La4ThSbTe4 [I4/m] by r2SCAN+rVV10 -> V/N 33.3 Å³ per atom
tetragonal SrCu₂O₂ [I4₁/amd, No. 141] by HSE06 -> V/N 14.8 Å³ per atom